Simulation summary

- β-Si₃N₄(0001) with surface densities of 6.0 nm⁻² for NH₂ and 6.0 nm⁻² for NH, band of the antisymmetric N-H stretch of weakly hydrogen-bonded NH2 bonded to Si (one mode per cell) at the reacting site after the step N-H* + RuCp2 → N-Ru(C5H5)* + CpH, cell area 1.5 nm²: HSE06-D3(BJ) (remark: the product may have lower forms) average length of the stretching bonds 1.007 Å
- silicon in Fd-3m, Tl_Si at the 60° perfect dislocation, Burgers vector 1/2⟨110⟩, line along ⟨110⟩, glide plane (111), core structure: glide set, with a 5/7 ring and its core atoms paired along the line, one defect per 15.4 Å of line: r2SCAN d_min(Tl–X) in bulk, X = any neighboring atom, charge state -1 2.53 Å, Löwdin charge of Tl in the bulk, charge state -1 -0.22 e
- dissociation step *Co(PF₂)(PF₃) → *Co(PF₂) + *PF₃ on the (110) facet of CoAl terminated by both Al and Co: harmonic transition-state theory on rev-vdW-DF2 (remark: this method missed its lab check on barriers; a ligand is bound by another atom than usual; the saddle has no imaginary mode on a rigid slab; an earlier saddle may be higher) base-10 logarithm of the per-site reverse rate constant in s⁻¹ at 300 °C and unit coverages 10.1
- gaseous AlBr3(SMe2), name: tribromo(dimethyl sulfide)aluminium: G0W0@ωB97X-D3(BJ)//ωB97X-D3(BJ) (remark: not checked against measurements) electron binding energy of occupied level 14, numbered downward from the highest with degenerate levels taken together 23.5 eV, electron binding energy of occupied level 15, numbered downward from the highest with degenerate levels taken together 24.1 eV, electron binding energy of occupied level 16, numbered downward from the highest with degenerate levels taken together 26.6 eV
- cleavage of the Al–N bond by HBr in water for the Al(OH)₂(H₂O)-NH₂ cluster model of AlN, extra explicit H2O: 3, etchant: 1 mol/L, preassociated, pathway: metal binds incoming ligand first: r2SCAN-D4/SMD//B3LYP-D4 (remark: this method missed its lab check; includes the metal's uptake of water; the metal may hold too few waters) Gibbs free energy of association of the separated reactants into the reactant complex at 25 °C -23.9 kJ/mol, relative Gibbs energy of TS1 (Al-Br bond forming and H transfer, 25 °C, separated reactants taken as zero) -5.2 kJ/mol, Gibbs energy with respect to the infinitely separated reactants of the intermediate with the bond intact and a new group other than water coordinated to the metal at 25 °C -3.7 kJ/mol, G_rel(TS2) at 25 °C (Al–N bond rupture, isolated reactants = 0) 37.1 kJ/mol, G(product complex) − G(separated reactants) at 25 °C -16.2 kJ/mol
- amorphous multicomponent oxide with In, Ga and Zn cations in a mole ratio of 1:4:1, In atom (bonded to 6 O; 3.61 Å from the defect) at an O vacancy (charge +2; the missing O was bonded to 3 Ga; nearest metals Ga at 1.6 Å, Ga at 2.3 Å, Ga at 3.0 Å, Ga at 3.2 Å and Ga at 3.3 Å): HSE06 on r2SCAN geometries (remark: such values missed their lab check, which had only other elements; a learned potential made the glass; includes a lasting rearrangement of the glass; the sign means little, as η is near 1) ¹¹⁵In quadrupolar coupling constant C_Q -121 MHz
- H at an interstitial site in amorphous In-Al-Zn oxide (In:Al:Zn = 3:1:2 at. ratio): HISS (remark: a learned potential made the glass; not checked against measurements) standard deviation over sites of the lowest single-hop barrier for proton transfer to another O, charge +1 0.30 eV
- Ge-H cleavage, Ge(GeH₃)₃-H cluster for Ge, OH⁻ with N(CH₃)₄⁺, aqueous, 3 extra explicit H2O, [preassociated etchant] = 1 M, direct route, no adduct: LC-ωPBE-D3(BJ)/SMD//B3LYP-D4 (remark: this method missed its lab check; no saddle was found, so a constrained structure stands in for it; in ωB97M-V/SMD it lies below a neighboring minimum, so is no barrier from that side) G_rel of the first TS (Ge-O forming, Ge-H breaking) at 25 °C, referenced to the free reactants 113.1 kJ/mol
- Si–O bond cleavage in SiF₃-OTi(OH)₃ (titanium silicate cluster model) by HF₂⁻ in aqueous solution, extra explicit waters: 3, etchant: 1 M, mechanism: associative: PBE0-D3(BJ)/SMD//B3LYP-D4 (remark: this method missed its lab check; the metal has fewer neighbors than in many solids, so may react far more easily than its film; the metal may hold too few waters; forms with a further bridge, which can be much lower, were left out) largest free energy barrier at 25 °C measured from the reactants or any preceding minimum 47.5 kJ/mol, log10 k (Eyring, per bond, k in s⁻¹, 25 °C, 1 M etchant) 4.5
- baddeleyite-type hafnium oxide, Nb_Hf–La_Hf center, charge +1, spin 1/2, about C1 symmetry, nucleus: La with 7 O at 2.30 to 2.42 Å, part of the defect, 4.38 Å from the atom with the most spin: HSE06 (remark: the isotropic part lacks core polarization) eigenvalue of the ¹³⁹La hyperfine interaction tensor with the smallest absolute value 81.4 MHz, principal ¹³⁹La hyperfine coupling of second-largest magnitude 82.1 MHz, largest-magnitude principal value of the ¹³⁹La hyperfine tensor 197 MHz
- amorphous Ga-Zn oxide (Ga:Zn = 5:1), Ga atom (bonded to 5 O at 1.90 to 1.97 Å), defect-free, quenched sample 3: LAK on r2SCAN geometries (remark: such values missed their lab check; a learned potential made the glass) nuclear quadrupole coupling constant C_Q of ⁷¹Ga 18.2 MHz
- MgCp2 adsorbed on Ge(100)-(2×1), with one OH and one H on each dimer, and every OH on the same side of the row, molecular adsorbate, areal density 0.78 nm⁻²: rev-vdW-DF2//r2SCAN+rVV10 (remark: not checked against measurements; partly dissociated, with a bond stretched by over 18%) ΔE_ads (negative means binding) -0.93 eV